First-principles data

crystal & symmetry & theory & result \\
\hline
InSbTe₂ & R3̄m & r2SCAN+rVV10 & C11 75.9 GPa; C12 20.4 GPa; C13 29.4 GPa; C33 51.0 GPa; C44 44.8 GPa; C14 21.8 GPa \\
NaPr₂(SO₄)₂F₃ & C2/c & DFT-r2SCAN & C46 -2.4 GPa \\
Sr₂AgIn & P2₁/m & DFT-r2SCAN & C11 42.2 GPa; C12 28.7 GPa; C13 13.9 GPa; C22 38.2 GPa; C23 28.1 GPa; C33 33.9 GPa \\
ZnPd₂PtO₆ & Cmmm & DFT-r2SCAN & C11 329 GPa; C12 151 GPa; C13 137 GPa; C22 357 GPa; C23 144 GPa; C33 288 GPa \\